{"compound": "GaIn5N6", "space_group": "P3m1", "method": "DFT-HSE06", "calculated energy gap [eV]": 0.89}
{"compound": "zinc monoselenide (ZnSe)", "space_group": "P6₃mc, No. 186", "system": "on the lattice of ZnS", "method": "DFT (LDA)", "second-order elastic constant C33 [GPa]": 208.6, "second-order elastic constant C44 [GPa]": 19.65, "Voigt-Reuss-Hill Poisson ratio ν_VRH": 0.418, "vL (polycrystal) [km s⁻¹]": 5.108, "transverse acoustic velocity vT in polycrystalline form [km s⁻¹]": 1.916, "θD from the mean sound velocity [K]": 243.8, "experiment": "unstrained ZnSe (F-43m): longitudinal speed of sound = 4.37 km/s, transverse speed of sound = 2.46 km/s; unstrained ZnSe (cubic, F-43m): Debye temperature = 273 K (300 K); unstrained ZnSe (zinc blende, F-43m): Poisson's ratio = 0.28"}
{"compound": "SnTiPb₂O₆", "space_group": "P4/mmm, No. 123", "method": "DFT-r2SCAN", "harmonic mean of the directional hole effective masses [m_0]": 0.516}
{"compound": "Ga₅InP₃As₃", "space_group": "Pm, No. 6", "system": "-1.5% uniaxial strain along [100]", "method": "GFN1-xTB (tight binding)", "volume [Å3/atom]": 23.3}